Calculated properties

Pb4SnS4Se (No. 166) (-2% biaxial strain parallel to (0001)) was studied in r2SCAN meta-GGA, where its out-of-plane strain ε⊥ for the (0001) orientation equals 2.047 %. NiAs-type MgTe (P63/mmc) (+0.5% biaxial strain in the (0001) plane) was studied in r2SCAN meta-GGA, where its out-of-plane strain ε⊥ for the (0001) orientation equals -0.258 %. GaBP2 (No. 160) (+3% biaxial strain parallel to (0001)) was studied in r2SCAN meta-GGA, where its out-of-plane strain ε⊥ for the (0001) orientation equals -0.946 %. La4Ti3O12 (No. 148) (+2.25% biaxial strain parallel to (0001)) was studied in r2SCAN meta-GGA, where its out-of-plane strain ε⊥ for the (0001) orientation equals -1.661 %. Within HSE06 hybrid DFT, SrAlGaB2O7 (No. 146) (+3% biaxial strain parallel to (0001)) is found to have an out-of-plane strain ε⊥ for the (0001) orientation of -2.428 %. Sc3In3GaN7 (No. 160) (+1% biaxial strain parallel to (0001)) was studied in r2SCAN meta-GGA, where its out-of-plane strain ε⊥ for the (0001) orientation equals -0.461 %. Within HSE06 hybrid DFT, Pb6CdSTe6 (R3m) (+0.75% biaxial strain in the (0001) plane) is found to have an out-of-plane strain ε⊥ for the (0001) orientation of -0.779 %. Ti3S2Se4 (No. 156) (+0.5% biaxial strain parallel to (0001)) was studied in r2SCAN+D3(BJ), where its out-of-plane strain ε⊥ for the (0001) orientation equals -0.275 %. Within r2SCAN meta-GGA, Al5P3As2 (No. 160) (-1.2% biaxial strain parallel to (0001)) is found to have an out-of-plane strain ε⊥ for the (0001) orientation of 0.606 %. Within HSE06 hybrid DFT, Si3GeSn2 (No. 156) (-2.25% biaxial strain parallel to (0001)) is found to have an out-of-plane strain ε⊥ for the (0001) orientation of 0.975 %. Within r2SCAN+D3(BJ), TeSe2 (R-3m) (+3% biaxial strain in the (0001) plane) is found to have an out-of-plane strain ε⊥ for the (0001) orientation of -2.845 %. TiO (P-62m) (+3% biaxial strain in the (0001) plane) was studied in r2SCAN meta-GGA, where its out-of-plane strain ε⊥ for the (0001) orientation equals -1.790 %.